DFT results

Bi2SSeTe (space group R3m, rhombohedral), +0.5% biaxial strain in the (0001) plane; PBE+D3(BJ); cell volume per atom 28.9 A^3/atom
hafnium titanate (HfTiO$_4$) (space group P4/mmm), with the lattice vectors of HfZrO$_4$; DFT-PBEsol; lowest optical phonon frequency at Γ (imaginary shown as negative) -322.3 cm⁻¹